Computed values

formula, symmetry, system, functional, remark, result, observed
ordered RuCl₁.₅Br₁.₅, Amm2, -, DFT (LDA), -, "near-Fermi-level density of states (DOS, window half-width ≈ 0.4 eV) 0.620 states/eV per atom", -
InGaAlAs₃ (112̄0), P3m1, 8.2 Å thick film, PET-OMat-S (machine-learned potential), -, specific surface energy 0.5 J m-2, -
Ti₂VPt, Fm3̄m, "silver-for-platinum substitution, 1 of 8 replaced", DFT-PBE, doubtful: it includes the strain energy of another functional's geometry, energy of substitution 2.9 eV, -
GST124, R3m, "2D slab, layer number N = 1", DFT (LDA), -, cleavage energy Ecl 0.3 J m-2, -
ordered W₀.₅Mo₀.₅, Ama2, -, DFT-r2SCAN, -, "near-Fermi-level density of states (DOS, window half-width ≈ 0.4 eV) 0.466 states/eV per atom", -
ordered Al₀.₅In₀.₅N, R3m, -, DFT-PBEsol, -, V/N 13 A^3/atom, -
ordered Ta₀.₅Nb₀.₅AsO₅, Pmc2₁, -, HSE06@PBE, -, theoretical bandgap energy 4.7 eV, -
CoNiSi₄, R3̄m, -, AM05, -, "near-Fermi-level density of states (DOS, window half-width ≈ 0.4 eV) 0.194 states/eV per atom", -
GaAlNAs, P3m1, -, PBE+D3(BJ), -, "near-Fermi-level density of states (DOS, window half-width ≈ 0.4 eV) 0.102 states/eV per atom", -
1T-PtSe2, P-3m1, -, r²SCAN+D3(BJ), -, cell length a 3.733 Å, "a = 3.75, c = 5.06 Å (hexagonal)"
NiClI, R3m, -, PBE+D3(BJ), -, cell length a 3.712 Å; cell length c 18.04 Å; crystal density 5.115 g/cm^3; average nearest-neighbor distance ⟨dNN⟩ 2.538 Å; mean interlayer distance 6.012 Å, -
ordered In₀.₅Ga₀.₅AlSe₃, Cm, "germanium-for-aluminum substitution (4-fold site), Ge doping level: 25%", WC, -, theoretical largest spacing between adjacent energy levels near the Fermi level 0.345 eV; theoretical HOMO-LUMO gap 0.000 eV, -
Ba₄HfSnPb₂O₁₂, I4/mmm, -, MACE-MPA-0+D3(BJ) (machine-learned potential), -, Voigt–Reuss–Hill shear modulus 71.27 GPa; Young's modulus (Voigt–Reuss–Hill average) 180.1 GPa; largest normal-mode wavenumber at the simulation cell's Brillouin-zone center 717.5 1/cm, -
Na₂MgCl₄, Pbam, -, DFT-PBEsol, -, formation energy from the elements -1.9 eV/atom, -
W2Mo2Se3Te5, Pm, "Bi substituting for Te (site 3 of 5), 1 in 10", r²SCAN+D3(BJ), -, "near-Fermi-level density of states (DOS, window half-width ≈ 0.4 eV) 0.333 states/eV per atom", -
TaN, -, "(11-20) film, about 10 Å thick", DFT (LDA), -, "near-Fermi-level density of states (DOS, window half-width ≈ 0.2 eV) 0.448 states/eV per atom", -
Ta₂WSi₆ (001), C222, 6.5 Å thick film, DFT-PBE, -, E_vac − EF 3.9 eV, -
TiO2, -, "(100) film, about 9 Å thick, with Se for the outermost O", DFT-PBE, -, E_vac − EF 5.4 eV, -
moncheite (platinum ditelluride), -, "neutral platinum vacancy, in the platinum-rich limit, using a cell of 27 atoms", PET-OMat-S (machine-learned potential), -, energy of formation 2.5 eV, -
Ti₃HfCN₃, R3m, -, DFT-r2SCAN, doubtful: it includes the strain energy of another functional's geometry, formation energy from the elements -1.7 eV/atom, -
Pt₃TeS₃Se₂, Cm, "neutral sulfur-on-platinum antisite (next to 3 S, 1 Se and 2 Te), 27-atom simulation cell, with respect to the elemental phases", PBE+D3(BJ), -, energy of formation 1.7 eV, -
Zr₂CSe, R3̄m, "lead-for-zirconium substitution, 1 of 14 replaced", DFT-r2SCAN, doubtful: it includes the strain energy of another functional's geometry, energy of substitution 4.7 eV, -
HfSn2Se6, C2/m, -, GLLB-SC, -, hole conductivity effective mass (directional harmonic mean) 0.309 m_0, -
ZrTa₂C₃, P3̄m1, "neutral tantalum vacancy, 24-atom simulation cell, with respect to the elemental phases", DFT-PBEsol, -, energy of formation 6.1 eV, -